{"formula": "La₃Ni₂Ge₃", "sg": "Cmcm, No. 63", "xc": "r²SCAN", "interband ε2 (0.5 eV)": 38, "interband ε2 (0.75 eV)": 39, "interband ε2 (1 eV)": 25, "interband ε2 (1.25 eV)": 21, "interband ε2 (1.5 eV)": 19, "interband ε2 (2 eV)": 15}
{"formula": "Rh₃Sn", "sg": "P6₃/mmc, No. 194", "xc": "r²SCAN", "permittivity at 633 nm (ε1)": -4.4, "permittivity at 633 nm (ε2)": 29}
{"formula": "AgClO₄·H₂O", "sg": "Pbca, No. 61", "xc": "HSE", "computed least direct gap [eV]": 4.96, "computed band gap with spin-orbit coupling [eV]": 4.90}
{"formula": "LaAuSn", "sg": "P6₃mc, No. 186", "xc": "r²SCAN", "nearest neighbours (Au–Sn) [Å]": 2.81, "nearest neighbours (La–Au) [Å]": 3.20}
{"formula": "SrAuCd", "sg": "Pnma, No. 62", "xc": "r²SCAN", "mean Bader basin volume (Sr) [Å³]": 19.9, "mean Bader basin volume (Au) [Å³]": 32.9, "mean Bader basin volume (Cd) [Å³]": 25.4}
{"formula": "ordered Y₂Sn₀.₂₅Ge₀.₇₅Te", "sg": "R3̄m, No. 166", "xc": "r2SCAN+rVV10", "field gradient Vzz (Ge) [×10²¹ V/m²]": -0.86, "field gradient's asymmetry (Ge)": 0.68, "quadrupole coupling size (Ge) [MHz]": 4.10, "highest NQR line (Ge) [MHz]": 0.657}
{"formula": "CaPd₃Cu₈", "sg": "P3m1, No. 156", "xc": "r²SCAN", "states at the Fermi level [per eV per atom]": 0.34}
{"formula": "YAlTiO₅", "sg": "Pbam, No. 55", "xc": "r²SCAN", "field gradient Vzz (Ti) [×10²¹ V/m²]": 5.38, "field gradient's asymmetry (Ti)": 0.10, "quadrupole coupling size (Ti) [MHz]": 32.1, "highest NQR line (Ti) [MHz]": 6.88}
{"formula": "K₃GdSi₂O₇", "sg": "P6₃/mcm, No. 193", "xc": "r²SCAN", "effective density of valence states at 300 K [per cm³]": 8.9e+19, "distance to the next valence band of its spin [eV]": 0.00, "distance to the valence top of the other spin [eV]": 0.03}
{"formula": "FeCmTeO6", "sg": "P-31c", "xc": "r2SCAN+U", "electron density of states mass [m_e]": 2.1, "effective density of conduction states at 300 K [per cm³]": 7.9e+19, "distance to the next conduction band of its spin [eV]": 0.00, "distance to the conduction bottom of the other spin [eV]": 1.00, "hole mass [m_e]": 3.0, "hole density of states mass [m_e]": 4.2}
{"formula": "Sc₃HfNi₄", "sg": "I4/mmm, No. 139", "xc": "r²SCAN", "bulk modulus [GPa]": 126}
{"formula": "Li₂Cr₂O₇·2H₂O", "sg": "C2/c, No. 15", "xc": "HSE", "computed band gap [eV]": 4.10}
{"formula": "FeCo₄", "sg": "R3̄m, No. 166", "xc": "r²SCAN", "interband ε2 (0.5 eV)": 71, "interband ε2 (0.75 eV)": 30, "interband ε2 (1 eV)": 16, "interband ε2 (1.25 eV)": 11, "interband ε2 (1.5 eV)": 8.8, "interband ε2 (2 eV)": 13}
{"formula": "LaPd₈P₂", "sg": "C2/m, No. 12", "xc": "r²SCAN", "formation energy [eV per atom]": -0.70}
{"formula": "HfTiMnRu", "sg": "F4̄3m, No. 216", "xc": "r²SCAN", "electrons per atom (filled shells, Hf 5d)": 3.1, "band centre from the Fermi level (filled shells, Hf 5d) [eV]": -2.48, "electrons per atom (filled shells, Ti 3d)": 2.8, "band centre from the Fermi level (filled shells, Ti 3d) [eV]": -1.92, "electrons per atom (filled shells, Mn 3d)": 5.9, "band centre from the Fermi level (filled shells, Mn 3d) [eV]": -1.60}
{"formula": "Ca₂Mg₃Ga₂", "sg": "C2/m, No. 12", "xc": "r²SCAN", "reflectance (450 nm) [%]": 61, "reflectance (550 nm) [%]": 69, "reflectance (633 nm) [%]": 70, "reflectance (650 nm) [%]": 70}
{"formula": "Sr2Pd4AuGa3", "sg": "P-4m2", "xc": "r²SCAN", "reflectance (450 nm) [%]": 49, "reflectance (550 nm) [%]": 59, "reflectance (633 nm) [%]": 66, "reflectance (650 nm) [%]": 67}
{"formula": "Co₅ZnAl₂B₂", "sg": "P4/mbm, No. 127", "xc": "r²SCAN", "log moment slope with log volume": 5.21, "hydrostatic bulk modulus [GPa]": 212}
{"formula": "antiperovskite La₃PbC", "xc": "r²SCAN", "interband ε2 (0.5 eV)": 5.9, "interband ε2 (0.75 eV)": 21, "interband ε2 (1 eV)": 32, "interband ε2 (1.25 eV)": 15, "interband ε2 (1.5 eV)": 13, "interband ε2 (2 eV)": 13}
{"formula": "Ca₃Ni₂Si₃", "sg": "Cmcm, No. 63", "xc": "r²SCAN", "mean Bader basin volume (Ca) [Å³]": 14.2, "mean Bader basin volume (Ni) [Å³]": 18.8, "mean Bader basin volume (Si) [Å³]": 24.9}
{"formula": "Ba₂PbTeO₆", "sg": "C2/m, No. 12", "xc": "r2SCAN + spin-orbit coupling", "valence spin splitting [meV]": 0.00, "valence spin splitting coefficient α [eV Å]": 0.00, "conduction spin splitting [meV]": 0.00, "conduction spin splitting coefficient α [eV Å]": 0.00}
{"formula": "Yb₄Ni₆Al₂₃", "sg": "C2/m, No. 12", "xc": "r²SCAN", "mean Bader charge (Yb) [e]": 1.25, "mean Bader charge (Ni) [e]": -3.79, "mean Bader charge (Al) [e]": 0.77}
{"formula": "C₁₂H₁₂N₂O₈S", "sg": "P1̄, No. 2", "xc": "r2SCAN+rVV10", "mean Bader charge (C) [e]": 0.47, "mean Bader charge (H) [e]": 0.31, "mean Bader charge (O) [e]": -1.33, "mean Bader charge (N) [e]": -1.38, "mean Bader charge (S) [e]": 4.05}
{"formula": "hetaerolite (zinc manganite)", "xc": "GW (G0W0 from r2SCAN)", "computed band gap [eV]": 2.35, "experimental value": "band gap 1.7 eV (spinel, p-type)"}
{"formula": "LaRhIrAl₅", "sg": "Imm2, No. 44", "xc": "r²SCAN", "colour CIELAB (L*)": 77, "colour CIELAB (a*)": 0.00, "colour CIELAB (b*)": 2, "colour CIELAB (C*)": 2}
{"formula": "MoCo₃Ga₂", "sg": "P4/mmm, No. 123", "xc": "r²SCAN", "net magnetic moment [μB per atom]": 0.00}
{"formula": "InIrBr₆", "sg": "C2, No. 5", "xc": "r2SCAN+rVV10", "mean electron effective mass [electron masses]": 2.00}
{"formula": "MoGeAs", "sg": "C2/m, No. 12", "xc": "r²SCAN", "elastic constant (C11) [GPa]": 352, "elastic constant (C12) [GPa]": 77.9, "elastic constant (C13) [GPa]": 73.3, "elastic constant (C22) [GPa]": 233, "elastic constant (C23) [GPa]": 103, "elastic constant (C33) [GPa]": 273}
{"formula": "Mg₃Pt₄Si₂", "sg": "C2/m, No. 12", "xc": "r²SCAN", "remark": "metallic, and in good metals electrons carry most of the heat", "bulk over shear modulus": 2.99, "longitudinal sound speed [km/s]": 3.93, "transverse sound speed [km/s]": 1.89, "mean sound speed [km/s]": 2.13, "Debye temperature [K]": 251, "minimum lattice thermal conductivity [W/(m K)]": 0.67}
{"formula": "SrPdSn₂", "sg": "Cmcm, No. 63", "xc": "r²SCAN", "quadrupole coupling size (Pd) [MHz]": 49.0, "highest NQR line (Pd) [MHz]": 14.5}
{"formula": "FeGeF₄", "sg": "Pmn2₁, No. 31", "xc": "HSE", "computed band gap [eV]": 4.18}
{"formula": "AgPtRhO4", "sg": "Imma", "xc": "r²SCAN", "electron density of states mass [m_e]": 2.3, "effective density of conduction states at 300 K [per cm³]": 8.7e+19, "distance to the next conduction band [eV]": 0.17, "hole mass [m_e]": 3.7, "hole density of states mass [m_e]": 7.6, "effective density of valence states at 300 K [per cm³]": 5.3e+20}